Computed values

crystal & space group & system & method & result \\
\hline
Ba3MgTa2Se9 & P-3m1 & - & HSE06 hybrid DFT & calculated smallest direct gap 0.838 eV; hole mass (harmonic mean over directions) 0.447 m_e \\
Pt9AuSn2 & P4/mmm & +3% equibiaxial strain in (001), other strain components zero & v2-sregTM & density of states within about 0.4 eV of the Fermi level 0.850 states/eV per atom \\